DFT results

* wurtzite GaN in P63mc, Co on Ga's site, with the pure elements as reservoirs: r²SCAN with HSE06 band edges (remark: not checked against measurements) formation energy with Fermi level in mid gap 2.67 eV, most stable charge with Fermi level in mid gap 0.00 e
* zincblende Ge₀.₅Si₀.₅, La_{Si} defect, μi = μi(pure element) for every species: r²SCAN with HSE06 band edges (remark: not converged with the cell's size; not checked against measurements) formation energy with Fermi level in mid gap 1.97 eV, most stable charge with Fermi level in mid gap 0.00 e
* C in Fd-3m, Nb on C's site, with the pure elements as reservoirs: rev-vdW-DF2 with HSE06 band edges (remark: not converged with the cell's size; not checked against measurements) formation energy with Fermi level in mid gap 13.54 eV, most stable charge with Fermi level in mid gap 0.00 e
* zincblende AlP, Bᵢ defect, μi = μi(pure element) for every species: HSE06 (remark: a lower state may be missing; not checked against measurements) formation energy with Fermi level in mid gap 4.07 eV, most stable charge with Fermi level in mid gap 1 e, formation energy with Fermi level at valence band top (charge +3) 1.82 eV, formation energy with Fermi level at valence band top (charge +2) 2.31 eV, formation energy with Fermi level at valence band top (charge +1) 2.92 eV, formation energy with Fermi level at valence band top (charge 0) 4.68 eV
* 2H-WS2 in P63/mmc, Al on W's site, with the pure elements as reservoirs: HSE06 (remark: a lower state may be missing; a hybrid suits this metal reservoir poorly; not checked against measurements) formation energy with Fermi level in mid gap 2.71 eV, most stable charge with Fermi level in mid gap -1 e, formation energy with Fermi level at valence band top (charge 0) 3.18 eV, formation energy with Fermi level at valence band top (charge -1) 3.51 eV
* wurtzite AlN in P63mc, Pb on Al's site, with the pure elements as reservoirs: HSE06 (remark: not checked against measurements) formation energy with Fermi level in mid gap 6.65 eV, most stable charge with Fermi level in mid gap 1 e, formation energy with Fermi level at valence band top (charge +1) 3.85 eV, formation energy with Fermi level at valence band top (charge 0) 7.33 eV, formation energy with Fermi level at valence band top (charge -1) 10.95 eV
* AlAs, Nᵢ defect, μi = μi(pure element) for every species: r²SCAN with HSE06 band edges (remark: a lower state may be missing; not checked against measurements) formation energy with Fermi level in mid gap 1.90 eV, most stable charge with Fermi level in mid gap 0.00 e
* ZnTe in F-43m, La on Zn's site, with the pure elements as reservoirs: r²SCAN+rVV10 with HSE06 band edges (remark: not checked against measurements) formation energy with Fermi level in mid gap -0.96 eV, most stable charge with Fermi level in mid gap 1 e
* YAl3N4 in Cm, In on Al's site, an ordered alloy, on the 2a site with 4 N neighbours at a mean 1.96 Å, with the pure elements as reservoirs: rev-vdW-DF2 with HSE06 band edges (remark: a lower state may be missing; not checked against measurements) formation energy with Fermi level in mid gap 2.63 eV, most stable charge with Fermi level in mid gap 0.00 e
* ordered Sc₀.₁₂₅Al₀.₈₇₅N in Cm, No. 8, As_{N} defect, atomically ordered alloy, substitution at the 2a Wyckoff site, 4 neighbouring Al atoms, average site–Al distance 1.94 Å, atoms exchanged with the pure elements: HSE06 (remark: not checked against measurements) formation energy with Fermi level in mid gap 3.78 eV, most stable charge with Fermi level in mid gap 0.00 e, formation energy with Fermi level at valence band top (charge +2) 1.81 eV, formation energy with Fermi level at valence band top (charge +1) 2.43 eV, formation energy with Fermi level at valence band top (charge 0) 3.78 eV
* cuprite (Cu₂O), Hᵢ defect, μi = μi(pure element) for every species: r²SCAN with HSE06 band edges (remark: not checked against measurements) formation energy with Fermi level in mid gap 0.96 eV, most stable charge with Fermi level in mid gap 0.00 e
* argutite (GeO₂), In_{Ge} defect, μi = μi(pure element) for every species: r²SCAN with HSE06 band edges (remark: not checked against measurements) formation energy with Fermi level in mid gap 1.97 eV, most stable charge with Fermi level in mid gap -1 e
* 2H-MoTe₂ in P6₃/mmc, No. 194, Mgᵢ defect, μi = μi(pure element) for every species: r²SCAN+rVV10 with HSE06 band edges (remark: a lower state may be missing; not checked against measurements) formation energy with Fermi level in mid gap 0.41 eV, most stable charge with Fermi level in mid gap 2 e
* rhombohedral GeTe, Mg_{Ge} defect, μi = μi(pure element) for every species: HSE06 (remark: not checked against measurements) formation energy with Fermi level in mid gap -1.58 eV, most stable charge with Fermi level in mid gap 0.00 e, formation energy with Fermi level at valence band top (charge 0) -1.58 eV
* zincblende CdS in F-43m, No. 216, Cu_{Cd} defect, μi = μi(pure element) for every species: HSE06 (remark: not checked against measurements) formation energy with Fermi level in mid gap 1.73 eV, most stable charge with Fermi level in mid gap -1 e, formation energy with Fermi level at valence band top (charge 0) 1.78 eV, formation energy with Fermi level at valence band top (charge -1) 2.78 eV
* ordered Ga₀.₁₂₅Al₀.₈₇₅N in Cm, No. 8, Ge_{Al} defect, at the 4b lattice site of an ordered alloy, with 4 nitrogen neighbours averaging 1.89 Å from the site, atoms exchanged with the pure elemental phases: r²SCAN with HSE06 band edges (remark: not checked against measurements) formation energy with Fermi level in mid gap 2.90 eV, most stable charge with Fermi level in mid gap 1 e